Computed values

When monoclinic sodium antimony disulfide (evaluated at temperature T = 300 K) is calculated with DFT-r2SCAN, the phononic part of the thermal conductivity is 1.4 W m-1 K-1, the lattice thermal conductivity κ_pure of isotopically pure material is 1.4 W m-1 K-1, the κph with boundary scattering for 100 nm grains is 1.2 W m-1 K-1, the lattice contribution to the thermal diffusivity is 0.89 mm²/s, the ρc_v is 1.60 MJ/(m³ K) and the heat-capacity-weighted anharmonic phonon linewidth as a percentage of frequency is 5.1.
We ran r2SCAN + SOC on BiCuSnS4 (Imma) (remark: The undoped crystal's own electrons and holes change the coefficient by 10 μV/K or more up to 10²⁰ per cm³ at 300 K, up to 10²⁰ at 600 K and up to 10²¹ at 900 K, and the second set's often at heavier doping and lower temperature too. Those values, of which some even have their sign reversed, hang on the overlap, and on giving electrons and holes the same relaxation time. r2SCAN can close a real gap. HSE06 gives these bands a gap of 0.29 eV) and found that its intrinsic electrical conductivity divided by the relaxation time at room temperature is 2.8 ×10¹⁸ per Ω m s, its intrinsic electrical conductivity divided by the relaxation time at 600 K is 6.4 ×10¹⁸ per Ω m s and its intrinsic electrical conductivity divided by the relaxation time at 900 K is 11 ×10¹⁸ per Ω m s.
We ran r2SCAN + SOC on electrons as charge carriers in ZrRh3B (Pm-3m) (remark: The undoped crystal's own electrons and holes change the coefficient by 10 μV/K or more up to 10²⁰ per cm³ at 300 K, up to 10²⁰ at 600 K and up to 10²⁰ at 900 K, and the second set's often at heavier doping and lower temperature too. Those values, of which some even have their sign reversed, hang on the overlap, and on giving electrons and holes the same relaxation time. r2SCAN can close a real gap. HSE06 gives these bands no gap) and found that its Seebeck coefficient α for a doping density of 1e+18/cm³ at room temperature is -11 uV/K, its Seebeck coefficient α for a doping density of 1e+19/cm³ at room temperature is -11 uV/K, its Seebeck coefficient α for a doping density of 1e+20/cm³ at room temperature is -14 uV/K and its Seebeck coefficient α for a doping density of 1e+21/cm³ at room temperature is -22 uV/K.
When Ca2In2O5 (Ima2) is calculated with DFT-r2SCAN, the conduction-band Fröhlich electron–phonon coupling constant is 1.66, the conduction-band polaron binding energy is 101 meV, the polaron mass for electrons is 0.49 mₑ, the hole Fröhlich parameter αh is 3.13, the binding energy of the hole polaron is 193 meV and the mean LO phonon frequency ωLO is 59 meV.
Experiment gives FeSb2 (Pnnm) a Debye temperature of 327 K (from 270-560 K data, Mössbauer isomer shift). We ran DFT-r2SCAN on iron diantimonide (FeSb2) (Pnnm) and found that its maximum phonon wavenumber is 272 cm⁻¹, its mean vibrational frequency is 157 cm⁻¹, its equivalent Debye temperature for the first phonon frequency moment is 300 K, its largest gap in the phonon spectrum is 32 cm⁻¹, its zero-point energy (ZPE) is 29.1 meV/atom and its specific heat cv at 298 K is 0.237 J/(g K).
We ran r2SCAN+U and HSE06 on Y2MgCoO6 (P2_1/c) and found that its static dielectric constant is 16.
When CoGa3 (P4_2/mnm) is calculated with DFT-r2SCAN, the thermal pressure coefficient along the a axis at room temperature is 3.6 MPa/K, the b-axis thermal pressure coefficient at room temperature is 3.6 MPa/K and the temperature derivative of thermal pressure in the c direction at room temperature is 2.7 MPa/K.
We ran r2SCAN+rVV10 on Cs3InS3 (C2/m) and found that its mean Cs on-site force constant is 29 N/m, its mean In on-site force constant is 169 N/m and its mean S on-site force constant is 84 N/m.
We ran DFT-r2SCAN on β-hafnium oxide phosphate (evaluated at temperature T = 300 K) and found that its median free path of the heat carriers is 41 nm, its κ-weighted median phonon speed is 3.0 km s⁻¹ and its median phonon lifetime (heat-carrying modes) is 11 ps.
When holes in AgAuTe4 (P2/c) is calculated with HSE06 + SOC, the maximum power factor divided by relaxation time at room temperature with a Seebeck coefficient magnitude of at least 100 μV/K is 6.3 ×10¹⁰ W/(m K² s).
We ran r2SCAN+rVV10 on BiSiSe3 (R-3) (at 300 K) and found that its phononic part of the thermal conductivity is 2.7 W m-1 K-1, its lattice thermal conductivity κ_pure of isotopically pure material is 2.7 W m-1 K-1, its κph with boundary scattering for 100 nm grains is 1.6 W m-1 K-1, its lattice contribution to the thermal diffusivity is 1.9 mm²/s, its ρc_v is 1.40 MJ/(m³ K) and its heat-capacity-weighted anharmonic phonon linewidth as a percentage of frequency is 2.0.
We ran DFT-r2SCAN on the 3d core orbital of tin in Cu3Au-type Pd3Sn (reference: white tin, in space group 141) and found that its BE relative to EF is 485.16 eV, its ΔBE is 0.26 eV, its core-level binding energy shift due to initial-state effects is -0.13 eV and its core-level shift due to final-state effects is 0.39 eV.